Simulation summary

r2SCAN meta-GGA gives Ni5Mn5Li3Ge5 [Pmmn] a maximum atomic magnetic moment μ_max of 3.83 μ_B, a magnetization of 0.00 T, a modulus of the electron spin polarization P(EF) of 0.00 % and an energy by which FM order is favored over the best competing order of -165 meV per magnetic atom.